Simulation summary

When Hg(OH)F in P212121 is calculated with r2SCAN, the average on-site force constant of Hg is 179 N/m, the average on-site force constant of O is 335 N/m, the average on-site force constant of H is 199 N/m and the average on-site force constant of F is 57 N/m.
When n-type conduction in NASICON-type SrTi4(PO4)6 is calculated with r²SCAN + SOC (remark: The electrons are so heavy that they may hop rather than move in bands, which the calculation assumes), the S (300 K, doping 1e+18 cm⁻³) is -805 μV/K, the S (300 K, doping 1e+19 cm⁻³) is -606 μV/K, the S (300 K, doping 1e+20 cm⁻³) is -408 μV/K and the S (300 K, doping 1e+21 cm⁻³) is -208 μV/K.
We ran r²SCAN + SOC on n-type conduction in Ba2Ca2Sb2O in I4/mmm, No. 139 (remark: The undoped crystal's own electrons and holes change the coefficient by 10 μV/K or more up to 10¹⁸ per cm³ at 600 K and up to 10¹⁸ at 900 K, and the second set's often at heavier doping and lower temperature too. Those values hang on the gap, and on giving electrons and holes the same relaxation time. r2SCAN usually makes a gap too narrow. HSE06 gives these bands a gap of 0.72 eV) and found that its max. power factor/τ (T = 300 K) is 2.7 ×10¹⁰ W/(m K² s), its max. power factor/τ (T = 600 K) is 7.0 ×10¹⁰ W/(m K² s) and its max. power factor/τ (T = 900 K) is 12 ×10¹⁰ W/(m K² s).
We ran r²SCAN+rVV10 on hexagonal antiperovskite Ba3SbN and found that its u_rms,∥c(Ba, 298 K) is 0.153 Å, its rms displacement of Ba perpendicular to c at 298 K is 0.122 Å, its u_rms,∥c(Sb, 298 K) is 0.137 Å, its rms displacement of Sb perpendicular to c at 298 K is 0.114 Å, its u_rms,∥c(N, 298 K) is 0.110 Å and its rms displacement of N perpendicular to c at 298 K is 0.119 Å.
We ran r2SCAN on LaPdIn in P-62m, No. 189 and found that its average on-site force constant of La is 76 N/m, its average on-site force constant of Pd is 55 N/m and its average on-site force constant of In is 79 N/m.
We ran r2SCAN on BaYMgNbO6 in P1, No. 1 and found that its highest electromechanical coupling k² in the thickness-shear mode is 3.1 %, its maximum clamped-film piezoelectric constant e31,f is 0.86 C m⁻² and its highest figure of merit for piezoelectric energy harvesting is 3.4 GPa.
We ran r2SCAN on ZnAs in P-1, No. 2 and found that its average on-site force constant of Zn is 88 N/m and its average on-site force constant of As is 142 N/m.
When Ag2PdCl4 in Cmce, No. 64 is calculated with r2SCAN (remark: without LO-TO splitting), the ω_max(Γ) is 318 cm-1.
We ran HSE06 + SOC on AlB2-type ZrB2 in P6/mmm, No. 191 and found that its conductivity-to-relaxation-time ratio (undoped, a direction, 300 K) is 490 ×10¹⁸ per Ω m s, its conductivity-to-relaxation-time ratio (undoped, a direction, 600 K) is 480 ×10¹⁸ per Ω m s, its conductivity-to-relaxation-time ratio (undoped, a direction, 900 K) is 480 ×10¹⁸ per Ω m s, its undoped conductivity σ along lattice vector c divided by scattering time τ at 300 K is 450 ×10¹⁸ per Ω m s, its undoped conductivity σ along lattice vector c divided by scattering time τ at 600 K is 450 ×10¹⁸ per Ω m s and its undoped conductivity σ along lattice vector c divided by scattering time τ at 900 K is 450 ×10¹⁸ per Ω m s.
When alpha-HC(NH2)2SnI3 in Amm2, No. 38 is calculated with r2SCAN (remark: has imaginary modes), the maximum imaginary frequency in the phonon spectrum (given as negative) is -153 cm-1, the maximum phonon frequency is 3633 cm-1 and the highest LO phonon frequency at Γ is 3633 cm-1.
When n-type conduction in CdSbP in C2, No. 5 is calculated with r²SCAN + SOC (remark: The undoped crystal's own electrons and holes change the coefficient by 10 μV/K or more up to 10¹⁸ per cm³ at 600 K and up to 10¹⁹ at 900 K, and the second set's often at heavier doping and lower temperature too. Those values hang on the gap, and on giving electrons and holes the same relaxation time. r2SCAN usually makes a gap too narrow. HSE06 gives these bands a gap of 0.69 eV), the S (300 K, doping 1e+18 cm⁻³) is -356 μV/K, the S (300 K, doping 1e+19 cm⁻³) is -171 μV/K and the S (300 K, doping 1e+20 cm⁻³) is -63 μV/K.
We ran r²SCAN+U and HSE06 on SrNiPdO4 in Imma, No. 74 and found that its ε_inf is 5.14, its ε_ionic is 5.46, its n is 2.27, its optical birefringence is 0.465, its optical reflectivity at photon energies below Eg is 0.150 and its electronic polarisability is 12.6 Å³ per formula unit.